{"compound": "vacant O site near the amorphous Al2O3/monolayer WSe2 interface", "system": "z = 4.8 Å into a-Al2O3 (z = 0 at interface 1), bonding neighbors: 3 Al", "method": "HSE06+D3(BJ)", "remark": "one site in one model; shallow levels aren't counted; includes a wider rearrangement of the stack; a lower structure may be missing", "stable charge with the Fermi level at the VBM of monolayer WSe2 [e]": 2, "stable charge with the Fermi level at the CBM of monolayer WSe2 [e]": 0.00}